Calculated properties

Crystal, Space group, Method, Result
TiW2Ga3, Cmmm, HSE, volume per atom 15.3 Å3/atom
CsIBr6, R-3, HSE, E_onset (α = 10 μm⁻¹) 2.669 eV; reflectance at 589 nm 19.90 %; index of refraction at 589 nm 2.611; absorption index k at 589 nm 0.000
Ba2FeGaO5, Ima2, PBE+U, volume per atom 15.1 Å3/atom
TiPt, "R-3m, no. 166", r²SCAN, average DOS within approximately ±0.4 eV of the Fermi level 1.171 states/eV per atom; relative total energy (P213 phase taken as zero) 256.3 meV atom⁻¹
Ga4AsSb3, "I-42m, no. 121", CAM-B3LYP, volume per atom 27.2 Å3/atom
Al7CoNb2Ti2, "Imm2, no. 44", PET-OMat-S (machine-learned potential), volume per atom 15.5 Å3/atom
HfCdF6, "Fm-3m, no. 225", r²SCAN, optical transition energy (median) 13.10 eV
GaAl2CuRu2, "I4/mmm, no. 139", PET-OMat-S (machine-learned potential), volume per atom 13.6 Å3/atom